| Crystal | System | Functional | Remark | Result |
|---|---|---|---|---|
| reaction Ni(CH2CHCH2)Cp(g) + 2 SiH3CH3(g) → NiSi2(s) + CpH(g) + 3/2 C2H2(g) + 7/2 H2(g) + 2 CH3(g) | - | ωB97M-V with measured sublimation enthalpies and rev-vdW-DF2's formation energy of the solid | this method missed its lab check | enthalpy change of the reaction at 298 K 4.89 eV |
| gaseous RuClBr | name: bromochlororuthenium | binary-encounter-Bethe (BEB) theory on G0W0 levels//ωB97X-D3(BJ) | not checked against measurements | total cross section for ionization by electron impact at 12 eV 0.598 Å²; total cross section for ionization by electron impact at 15 eV 2.81 Å²; total cross section for ionization by electron impact at 20 eV 6.12 Å²; total cross section for ionization by electron impact at 30 eV 10.1 Å²; total cross section for ionization by electron impact at 50 eV 12.9 Å²; total cross section for ionization by electron impact at 70 eV 13.3 Å² |
| diamond-cubic Ge | pair made of a hydrogen interstitial defect and a vacancy, ground-state structure at each charge state q | DD-r²SCAN | - | relaxation volume in charge state -2 with the Fermi level at the valence band maximum -9.1 Å^3; V_rel (q = -2, EF = CBM) -24.6 Å^3; lower bound over defect orientations of the formation energy change per unit tensile biaxial strain in the (001) plane, charge -2, Fermi level at VBM 33 meV/%; upper bound over defect orientations of the formation energy change per unit tensile biaxial strain in the (001) plane, charge -2, Fermi level at VBM 98 meV/%; minimum ∂E_form/∂ε over orientations, uniaxial tension along [110] with lateral relaxation, charge state -2, Fermi level at Ev 1 meV/%; max. dE_f/dε over orientations (uniaxial stress ∥ [110], tensile ε > 0, q = -2, EF = E_VBM) 95 meV/% |
| zincite (ZnO) | rhenium on the zinc site, charge +3, spin 1, about C3v symmetry, nucleus: Zn with 4 O at 1.95 to 2.09 Å, 3.46 Å from the atom with the most spin, mean of 3 alike | HSE06 | the isotropic part lacks core polarization | a_iso(⁶⁷Zn) 4.27 MHz; b(⁶⁷Zn) (hyperfine convention A∥ = a + 2b) 0.39 MHz |